First-principles data

Q: What does rigid-ion Morse (force field) give for MgO2Zn (P3m1, #156) (+3% biaxial strain in (11-20), no Poisson relaxation) (remark: without LO-TO splitting)?
A: The highest optical phonon frequency at Γ is 593 cm^-1.